DFT results

A Zn atom (with a share of the trapped electrons; neighbours O at 1.92, 2.08 and 2.19 Å; nearest metal Ga at 2.41 Å; 2.47 Å from the defect) at interstitial H (charge -1; as a hydroxyl; nearest metals Zn at 2.5 Å, Zn at 2.6 Å, In at 2.6 Å, In at 2.8 Å and Ga at 2.9 Å) in glassy InGaZnO4 was studied in DFT (r2SCAN) (remark: a learned potential made the glass; metals trap two of the electrons, and in HSE06 such forms are almost never as stable as charge +1; includes a lasting rearrangement of the glass), where its defect-induced increase in the s-electron population of the atom's sphere equals 0.10.